{"formula": "ZrTi₂B₆", "sg": "No. 191", "case": "Hᵢ defect", "xc": "r2SCAN", "binding energy (BE) of one additional H atom [eV]": -1.55, "ΔV on adding one H atom [Å^3]": 2.1, "change in total magnetic moment of the cell on adding one H atom [Bohr magnetons]": 0.00}
{"formula": "ZrCu4Al8", "sg": "I4/mmm", "case": "interstitial H", "xc": "r2SCAN", "binding energy (BE) of one additional H atom [eV]": -0.77, "ΔV on adding one H atom [Å^3]": 2.8, "change in total magnetic moment of the cell on adding one H atom [Bohr magnetons]": 0.00}